Compound; Symmetry; System; Method; Remark; Result
Sr3C; Cmme; at 1.5 GPa; N12; -; density of states within about 0.2 eV of the Fermi energy 1.014 states/eV per atom
cesium palladium mercury chloride (Cs2PdHg2Cl8); C2/m, #12; on the lattice of Rb2PdHg2Cl8; GGA-PBEsol; doubtful; directionally averaged hole effective mass (harmonic mean) 2.350 m_e